PET-OMat-S+D3(BJ) (machine-learned potential) gives the point defect N_S (next to 3 Pt) in SnPtS₂Se₂ (space group P3m1, No. 156) (on 1 of 8 sublattice sites) a substitution energy E_sub of 3.6 eV.

PET-OMat-S (machine-learned potential) predicts that the point defect In_Zn in Mg₃ZnN (space group R3̄m, No. 166) (on 1 of 7 sublattice sites) has a substitution energy E_sub of 0.0 eV.

PET-OMat-S (machine-learned potential) gives the point defect In_Al (site 2 of 3) in Ru₈CuAl₇ (space group I4/mmm, No. 139) (on 1 of 14 sublattice sites) a substitution energy E_sub of 2.0 eV.

r2SCAN predicts that the point defect N_S in NbSnS₂ (space group P6₃/mmc, No. 194) (on 1 of 16 sublattice sites) has a substitution energy E_sub of 1.4 eV.